* CdTe (Pa-3): r2SCAN+rVV10 net magnetic moment μ 0.00 μ_B/atom